Computed values

At the MACE-MPA-0 (machine-learned potential) level, monoclinic PbHgTe2 (C2/m) (remark: without LO-TO splitting) shows a maximum zone-center phonon frequency (no LO-TO splitting) of 93 cm^-1.